Calculated properties

r2SCAN predicts that the (10-10) Nb2Ta2Hf surface (space group #166) (10.9 Å thin film) has an E_vac − EF of 3.7 eV.
r2SCAN+D3(BJ) predicts that P at the N position (site 5 of 8) in ZnN6 (space group #1) (1/24 substitution) has a ΔE_sub of 0.8 eV.
r2SCAN gives S at the C position in V3C (space group #63) (1/6 substitution) a ΔE_sub of -0.6 eV.
PBEsol predicts that a (11-20) film of ScLaSe2 (approximately 12 Å thick, indexed in the unit cell of the ordered structure) has a DOS within ~0.2 eV of EF of 0.552 states/eV per atom.
r2SCAN predicts that a (010) slab of IrB (iridium monoboride) (space group #62) (3.8 Å thin film) (remark: doubtful: it includes the strain energy of another functional's geometry) has a surface formation energy of 2.2 J/m2.
PBEsol predicts that MgIn2SnO6 (space group R3) has an electron effective mass of 0.22 m₀.
LDA gives LaYBiSc3O9 (space group Cm) (remark: doubtful) an electron effective mass of 1.79 m₀.
r2SCAN gives Sn at the In position in InTlK2O4 (space group #10) (1/4 substitution) a lattice parameter along the a axis of 5.910 Å, a length of lattice vector b of 3.377 Å, a cell length c of 6.434 Å, an average distance from the dopant site to its 6 nearest neighbors of 2.133 Å and a relative variation of the volume per atom of 1.184 %.
r2SCAN gives a substitutional Si dopant in hcp nickel (1/36 substitution) a DOS within ~0.4 eV of EF of 1.350 states/eV per atom, a spin polarization P close to the Fermi level of -74.51 % and a maximum site-projected spin moment of 0.734 μB.
HISS predicts that Au6Si (space group #123) has a DOS within ~0.4 eV of EF of 0.258 states/eV per atom.
PET-OMAD-S (machine-learned potential) gives the (110) AgAuLa2Mg4 surface (space group #38) (8.0 Å thin film) a surface formation energy of 1.0 J/m2.
PBEsol gives U2SiGeO7N (space group #5) (middle dopant–dopant configuration) a M_tot per cell of 6 μB, a maximum site-projected spin moment of 1.429 μB and an E_int of the pair (< 0 for attraction) of 0.161 eV.